Crystal & Space group & System & Method & Remark & Isotropic ²⁹Si hyperfine coupling a [MHz] & Axial ²⁹Si hyperfine coupling b (A∥ = a + 2b) [MHz] \\
\hline
4H-silicon carbide & - & Fe-for-Si substitution, 4H polytype, charge -2, spin 2, on the hexagonal site of Si, about Cs symmetry, nucleus: Si with 4 C at 1.82 to 1.91 Å, 3.07 Å from the atom with the most spin, mean of 3 alike & HSE06 & sensitive to the k-mesh; the isotropic part lacks core polarization & -6.52 & -0.51 \\
Si (silicon) & - & Mn interstitial, charge +1, spin 2, about C3v symmetry, nucleus: Si with 4 Si at 2.34 to 2.41 Å and 1 Mn at 2.47 Å, 2.47 Å from the atom with the most spin, mean of 3 alike & HSE06 & the isotropic part lacks core polarization & 5.62 & 1.09 \\
α-quartz SiO2 & P3221 & Fe on Si's site, charge -2, spin 2, about C2 symmetry, nucleus: Si with 4 O at 1.55 to 1.65 Å, 3.14 Å from the atom with the most spin, mean of 2 alike & r2SCAN on HSE06 geometries & the isotropic part lacks core polarization & -4.04 & -0.45 \\
beta-silicon nitride & - & Y-for-Si substitution, charge -2, spin 1/2, about Cs symmetry, nucleus: Si with 4 N at 1.62 to 1.76 Å, 3.07 Å from the atom with the most spin, mean of 2 alike & HSE06 & this charge is never the stable one; the isotropic part lacks core polarization & -59.1 & -2.57 \\